Simulation summary

optB88-vdW//rev-vdW-DF2 gives the SiH4* → SiH3* + H* step on Si-terminated t-MoSi2(112) at a C6H6 precoverage of 1.8 nm⁻² (periodic surface cell of 1.65 square nanometres) (remark: the same calculation in rev-vdW-DF2 missed its lab check on clean surfaces' barriers; the clean surface's cell may differ in width; it binds differently on the clean surface) a ΔETS relative to the clean surface (gas-phase reference for both) of -0.11 eV.
r²SCAN+rVV10 predicts that a single Y adatom on bare GaN(10-10) (remark: this method missed its lab check on metal adatoms; one such structure, met by chance) has an adsorption energy from the free atom, once it has entered or rearranged the surface of -6.552 eV.
RPBE ΔSCF on r²SCAN+rVV10 geometries gives a C atom (bonded to N and 3 C) of intact adsorbed tBuNH2 on clean Ir(111) surface (at a coverage of 0.98/nm²) (remark: its lab check passed, but had no case like this) an EB(C 1s) (EF = 0, calibrated to one experimental line) of 286.13 eV.
rev-vdW-DF2 gives CH3CH2CH2CH2* on TiSi2(131) (C54 phase, Si/Ti termination, cell with a < b < c) (remark: this method missed its lab check) a reaction energy of formation from gaseous CH4 and gaseous H2 of 1.63 eV.
HSE06 predicts that K migration by the interstitial mechanism in HfSiO4 [I41/amd] (path: the lowest for long-range travel along one line, charge +1) (remark: not checked against measurements) has a lowest eigenvalue of the saddle-point elastic dipole tensor relative to the orientation-averaged ground state (positive for lattice expansion) of -2.2 eV, a ΔP2 (ΔP1 ≤ ΔP2 ≤ ΔP3), principal values of the saddle-point elastic dipole minus the orientation-averaged ground-state dipole, positive = expansive of 0.9 eV and a max. principal value of the migration dipole tensor, transition state minus orientational average of the ground state (> 0 for expansion) of 3.8 eV.
PBEsol predicts that the band of the antisymmetric Hf-O stretch of OH bonded to two Hf (mixed with the symmetric Hf-O stretch of OH bonded to two Hf; 2 modes per cell) at the reacting site before the step O-H* + HfCl4 → O-HfCl3* + HCl on hydroxylated m-HfO2(001) surface at a bridging OH coverage of 7.6 nm⁻² (slab model with a cell area of 1.1 nm²) has a mean bond distance of the stretching bonds of 2.148 angstrom.
HISS predicts that substitutional H on an O site in a-In2O3 (150-atom supercells) (site-averaged) (remark: a learned potential made the glass; not checked against measurements; leaves out sites that trap nothing, so probably too deep for the whole film; some of its traps are shallow in r2SCAN, and may ionise in a larger cell) has an E_CBM - E(+1/-1) of -1.05 eV and a thermodynamic transition level ε(+1/-1) measured downwards from the CBM, after any downhill hop in each charge state of -1.16 eV.
TASK on r²SCAN geometries gives Si-substituted InAlP2 (P-4m2, 12.5% of the In sublattice, dopant concentration 1.4×10²¹ cm⁻³) (non-SOC calculation, ordered alloy host at its undoped r2SCAN lattice constants, periodic neutral impurity array) (remark: not checked against measurements) a number of conduction-band electrons per donor of 1.
LAK with a full core hole on r²SCAN geometries predicts that an O atom (neighbours Ga at 1.93 Å (which has 4 O), In at 2.08 Å (5 O), In at 2.23 Å (6 O); 1.95 Å from the defect) at an O vacancy (charge +2; the missing O was bonded to 3 In and 1 Zn; nearest metals In at 2.1 Å, In at 2.4 Å, In at 2.7 Å, Zn at 2.8 Å and Zn at 3.4 Å) in a-In–Ga–Zn–O with cation ratio In:Ga:Zn = 2:1:3 (1 eV broadening, energies calibrated against the measured ZnO peak) (remark: such values missed their lab check; a learned potential made the glass; includes a lasting rearrangement of the glass) has a X-ray absorption onset E_onset at the O K edge (0.25 Mb criterion) of 531.13 eV, an E_centroid (O K-edge XAS, 528–548 eV) of 538.42 eV, an O K-edge XANES peak energy (peak 1 of 4) of 533.0 eV, a hν at the 2nd of 4 O K-edge absorption maxima of 538.4 eV, an O K-edge absorption peak energy (3rd of 4 peaks) of 542.9 eV and a photon energy of the 4th of 4 absorption maxima at the oxygen K edge of 545.8 eV.
HSE06 gives a magnesium dopant on a hafnium site complexed with a tungsten dopant on a hafnium site in ordered Hf0.5Zr0.5O2 [Pc, monoclinic] (ordered phase of the alloy, minimum-energy defect configuration at each q) (remark: the supercell may bias an open shell's anisotropy; not checked against measurements) a hydrostatic strain-induced shift in formation energy for charge state q = -2 at ΔV/V = -1.5%, with EF at the valence band maximum of -12 meV, a hydrostatic strain-induced shift in formation energy for charge state q = -2 at ΔV/V = +1.5%, with EF at the valence band maximum of 11 meV, a strain-induced shift in formation energy under -2% in-plane biaxial strain on (001), q = -2, EF = E_VBM of -115 meV, a strain-induced shift in formation energy under +2% in-plane biaxial strain on (001), q = -2, EF = E_VBM of 29 meV, a formation energy relative to the unstrained crystal at -1% strain under [100] uniaxial stress, charge -2, Fermi energy at the valence band edge of -61 meV and a formation energy relative to the unstrained crystal at +1% strain under [100] uniaxial stress, charge -2, Fermi energy at the valence band edge of 47 meV.
DD-PBE0 on HSE06 geometries predicts that Cd on Si's site in α-quartz SiO2 [P3221] (charge +2, spin 2, about C2 symmetry, nucleus: O with 1 Si at 1.68 Å and 1 Cd at 2.13 Å, with the most spin, mean of 4 alike) (remark: a lower, rearranged state exists; the ground state is unsure) has an isotropic part of the ¹⁷O hyperfine tensor of -15.3 MHz, a ¹⁷O dipolar hyperfine coupling T (A∥ = a_iso + 2T) of -33.9 MHz, a ¹⁷O quadrupole coupling constant of -14.8 MHz and a Voronoi spin population of the atom of 0.921 electrons.
rev-vdW-DF2 predicts that NH3(ads) on CH3-precovered Ru(0001) with a CH3 areal density of 6.9 × 10^14 cm⁻² (periodic surface cell of 1.02 square nanometres) has a nearest surface Ru distance from adsorbate N of 2.22 angstrom and a d_N–H of the adsorbed species of 1.02 angstrom.
PBEsol on HSE06 geometries predicts that a sulfur dopant on a phosphorus site complexed with a missing indium atom in In1 P1 (charge 0, spin 1, about Cs symmetry, nucleus: P with 4 In at 2.56 to 2.57 Å, 4.07 Å from the atom with the most spin, mean of 2 alike) (remark: the ground state is unsure; the isotropic part lacks core polarization; in a test radical the isotropic part was over 25% off the all-electron value) has an isotropic component of the phosphorus-31 hyperfine tensor of 15.3 MHz and a ³¹P anisotropic hyperfine coupling constant b (A∥ = a + 2b) of 8.50 MHz.
HSE06 predicts that a Ga dangling bond back-bonded to three N atoms near the Si3N4/GaN(1-100) interface (d_int = 0.6 Å (in GaN, from interface #1)) (remark: one site in one model) has a M_tot (spin) for charge state +1 of 0.00 μ_B, a nearest-neighbour distance of the Ga atom (Ga–N), q = +1 of 1.887 angstrom and a Q(Ga) from IAO analysis, charge state +1 of 0.91 e.
PBEsol on r²SCAN geometries gives Ge migration by the vacancy mechanism in NbB2 [P6/mmm] (on Nb's site, paired with a vacancy of Nb) (remark: not checked against measurements) a binding energy of the solute–vacancy pair (positive values mean binding) of 0.11 eV.
ωB97M-V/SMD//B3LYP-D4 with no outer waters predicts that the aqueous conversion of [Mg(C5H7O2)(OH)(H2O)3] (octahedral, singlet, ligand bound by 2 carbonyl O) to [Mg(C5H7O2)(OH)(H2O)] (tetrahedral, singlet, ligand bound by 2 carbonyl O) (balanced by liquid water; ligand, in any protonation state: acetylacetonate) (remark: not checked against measurements) has a ΔG⦵ at 25 °C of 14.5 kJ/mol.
binary-encounter-Bethe (BEB) theory on G0W0 levels//ωB97X-D3(BJ) gives gaseous AlBrI (name: bromoiodoaluminium) (remark: not checked against measurements) an electron ionization (EI) cross-section peak energy of 53 eV.
ωB97X-D3(BJ) gives an intermediate of the gas-phase ligand exchange Nb((CH3)3CN)(N(CH3)2)3 + BCl3 → Nb((CH3)3CN)(N(CH3)2)2Cl + BCl2N(CH3)2 (S = 0, new bonds formed and old bonds not yet broken) a scissile Nb–N bond distance of 2.33 angstrom, a niobium-nitrogen bond order from Mayer analysis for the bond that the reaction breaks of 0.27, a scissile B–Cl bond distance of 1.89 angstrom, a boron-chlorine bond order from Mayer analysis for the bond that the reaction breaks of 0.95, a Nb–Cl distance (bond formed in the reaction) of 2.78 angstrom and a Mayer bond index of the Nb-Cl bond that the reaction creates of 0.40.
PBEsol ΔSCF on r²SCAN+rVV10 geometries gives a C atom (bonded to 3 H and C; one of 6 alike) of intact adsorbed W(NtBu)2(NMe2)2 on clean Mo(110) surface (at a coverage of 0.65/nm²) (remark: its lab check passed, but had no case like this; partly dissociated, with a bond stretched by over 18%; at best metastable, as a reacted form is lower) an EB(C 1s) (EF = 0, calibrated to one experimental line) of 284.42 eV.
r2SCAN predicts that the Zn-decorated Mo(110)–bcc Ta(110) coincidence interface (Mo-site substitution (most open site), one solute atom every 0.63 nm², 9:8 lattice match of surface cells, rotated 19.5°, Ta under 1.1% and 1.1% strain) (remark: not checked against measurements; an idealized interface, with no sites tried inside the Ta; an atom of the conductor has entered the other material) has a solute segregation energy, referenced to a substitutional site in bulk Mo (negative values favour segregation) of -0.38 eV.
r2SCAN predicts that N on O's site next to Sn on In's site in InGaZnO4 [P2/m] (with its cations ordered, on the In site with 6 O neighbours at a mean 2.19 Å and the O site with 3 In + 1 Zn neighbours at a mean 2.12 Å, net spin 2 μB at charge +2 and 1 μB at charge +1, in a metastable form at charge +1) (remark: one charge is never the lowest (negative U); the pair isn't bound at some charges; one charge would lose its carrier to a band; such values missed their lab check) has an effective phonon frequency ħΩ for charge state +2 in the +2/+1 configuration coordinate diagram of 21 meV, an E_rel (q = +1, from the q = +2 geometry) of 0.65 eV, a Huang–Rhys factor in charge state +1, starting from the geometry of charge state +2 of 17, an effective phonon frequency ħΩ for charge state +1 in the +2/+1 configuration coordinate diagram of 28 meV and a photoluminescence linewidth at 0 K for recombination of a conduction-band electron with the defect in charge state +2 of 0.42 eV.
LAK on r²SCAN geometries predicts that an O atom (bonded to 1 In and 3 Zn; 3.75 Å from the defect) at an O vacancy holding one H (charge +1; as H on metal; the missing O was bonded to 1 In and 3 Zn; nearest metals Zn at 2.0 Å, Zn at 2.2 Å, In at 2.6 Å, Zn at 2.7 Å and Zn at 3.2 Å) in amorphous In-Zn-O with In:Zn = 1:5 (remark: such values missed their lab check; a learned potential made the glass) has a ¹⁷O QCC (C_Q) of -2.63 MHz.
HSE06 on r²SCAN geometries predicts that an excess Ru atom in non-crystalline GeSe (midgap Fermi level) (remark: not checked against measurements; a learned potential made the glass) has a preferred charge state of 0.00 e.
HSE06 ΔSCF on r²SCAN+rVV10 geometries predicts that a Si atom (bonded to 3 Cl and Si, and to O of the surface) of intact adsorbed Si2Cl6 on bare m-ZrO2(-111) surface (at a coverage of 0.75/nm²) (remark: its lab check passed, but had no case like this; at best metastable, as a reacted form is lower) has a Si 2p3/2 binding energy (referenced to the vacuum level of the adsorbate-free surface, calibrated to one measured line) of 107.72 eV.